DFT results

Q: What does r2SCAN0 give for ordered Mg0.25Cd0.75O (space group No. 65) (ordered, space group Immm) (remark: doubtful: it includes the strain energy of another functional's geometry)?
A: The energy per atom referenced to the Cmmm atomic arrangement is 0.012 meV per atom.

Q: What does PBEsol give for ordered Ba0.75Ca0.25Te0.5Se0.5 (space group No. 6)?
A: The energy per atom referenced to the Cmmm atomic arrangement is -38.65 meV per atom.

Q: What does r2SCAN give for Ca2CoCuO4 (space group No. 71) (ordered, space group Immm, 50% unlike pairs) (remark: doubtful)?
A: The energy per atom referenced to the Cmmm atomic arrangement is 4.870 meV per atom.

Q: What does HSE06 give for HfTi2Zn2Al2 (space group No. 8) (ordered, space group Cm, 70% unlike pairs) (remark: doubtful: it includes the strain energy of another functional's geometry)?
A: The energy per atom referenced to the Cmmm atomic arrangement is -3.397 meV per atom.

Task: estimate the HSE06 result for Mn2IrO4 (space group No. 74) (ordered, space group Imma, 46% unlike pairs) (remark: not the ground state; doubtful: it includes the strain energy of another functional's geometry).
Answer: energy per atom referenced to the Cmmm atomic arrangement 24.29 meV per atom

Task: estimate the PBEsol+D3 result for Ga2SbAs (space group Imm2) (remark: doubtful: it includes the strain energy of another functional's geometry).
Answer: energy per atom referenced to the Cmmm atomic arrangement 14.54 meV per atom

Q: What does SOGGA give for Ta3Nb3W4Mo4 (space group Amm2) (Amm2 order with 50% unlike pairs) (remark: doubtful: it includes the strain energy of another functional's geometry)?
A: The energy per atom referenced to the Cmmm atomic arrangement is 0.801 meV per atom.

Q: What does HSE06 give for Pb4SSeTe2 (space group Imma) (Imma order with 46% unlike pairs)?
A: The energy per atom referenced to the Cmmm atomic arrangement is -42.26 meV per atom.

Task: estimate the HSE06 result for ordered SrNi2Mg1.5Zn1.5 (space group No. 10) (remark: doubtful: it includes the strain energy of another functional's geometry).
Answer: energy per atom referenced to the Cmmm atomic arrangement -12.44 meV per atom